HgF2 in P42/mnm by r²SCAN => density 7.91 g/cm³, energy above competing phases 50 meV/atom, cohesive energy 2.30 eV/atom [experiment: HgF2 (Fm-3m): cohesive energy 2.25 eV per atom (heats of formation)]
LaVAl2 in R-3m, no spin by r²SCAN => density 5.02 g/cm³, cohesive energy 4.16 eV/atom, states at Fermi level 1.048 per eV per atom
NbCo2Si in Cm by r²SCAN => density 8.05 g/cm³, energy above competing phases 110 meV/atom, cohesive energy 5.55 eV/atom, states at Fermi level 0.62 per eV per atom
CsCN in R3m by r²SCAN => density 3.46 g/cm³, energy above competing phases 89 meV/atom, cohesive energy 4.74 eV/atom [experiment: CsCN (cubic, Pm-3m): density 3.34 g/cm³ (298 K)]
Cs3Ag2AuBi2 in C2/m by r²SCAN => density 6.57 g/cm³, energy above competing phases 14 meV/atom, cohesive energy 2.36 eV/atom
ZnSnWSe5 in P1 by r2SCAN+rVV10 => density 6.64 g/cm³, energy above competing phases 43 meV/atom, cohesive energy 3.94 eV/atom
V3Li2O5 in P4_1 by r2SCAN+U => density 4.50 g/cm³, energy above competing phases 41 meV/atom
YSiB2O5N in P-1 by r²SCAN => density 4.57 g/cm³, cohesive energy 6.65 eV/atom
AuSiNS in P21/c by r2SCAN+rVV10 => density 6.74 g/cm³, energy above competing phases 155 meV/atom, cohesive energy 4.72 eV/atom
VMnSiO4 in Pnma by r2SCAN+U => density 4.13 g/cm³, energy above competing phases -3 meV/atom
Ni4Pd4Te in I4/mmm by r²SCAN => density 10.44 g/cm³, energy above competing phases 154 meV/atom, cohesive energy 4.12 eV/atom, states at Fermi level 0.80 per eV per atom
CsKCoH3 in P-1 by r²SCAN => density 2.36 g/cm³, energy above competing phases 67 meV/atom, cohesive energy 2.40 eV/atom, states at Fermi level 0.16 per eV per atom
FeWMg2 in P4/nmm by r²SCAN => density 6.57 g/cm³, energy above competing phases 48 meV/atom, cohesive energy 3.97 eV/atom, states at Fermi level 0.51 per eV per atom
PbTcNa2 in Pbcm by r²SCAN => density 5.65 g/cm³, energy above competing phases 98 meV/atom, cohesive energy 2.89 eV/atom, states at Fermi level 0.55 per eV per atom
Ga3BaSbO5 in P1 by r²SCAN => density 5.47 g/cm³, energy above competing phases 68 meV/atom, cohesive energy 4.75 eV/atom
TaN in P-6m2 by PBEsol => density 15.27 g/cm³, energy above competing phases 22 meV/atom, states at Fermi level 0.08 per eV per atom [experiment: TaN (phase not stated): density 14.4 g/cm³]